Computed values

Crystal, Symmetry, Functional, Remark, Result
Au₂AgGa₂, P3̄m1, HSE06, doubtful: it relaxed to a cell whose proportions differ from the given one's by over 8%, calculated band gap 0.00 eV
CsZnSbCl₆, P312, LDA, doubtful: it includes the strain energy of another functional's geometry, formation energy -1.37 eV per atom
Cd6Se3Te2S, P31m, Stillinger-Weber (force field), -, shear modulus (Hill average) 27.42 GPa; Young's modulus (Hill average) 69.57 GPa; highest zone-centre vibration of the computed cell 345.9 cm⁻¹; energy of mixing from Cd2SeTe and Cd2SeS in the P3m1 structure -2.301 meV/atom; Poisson's ratio (Hill average) 0.269; longitudinal speed of sound in a polycrystal 3.901 km/s
Hf₂InN, R3̄m, r²SCAN-L, -, calculated band gap 0.00 eV
ZnIn₂SSe₃, P1, r2SCAN, -, volume 26.7 Å³ per atom
MgH₄O₂Br₂, C2/m, r2SCAN, -, volume 15.9 Å³ per atom
NaCuS, P6̄m2, LDA, -, volume 17.0 Å³ per atom
Cs₂K₂ZnAs₂, R3̄m, SevenNet-0 (machine-learned potential), without LO-TO splitting, highest zone-center phonon frequency 302 cm⁻¹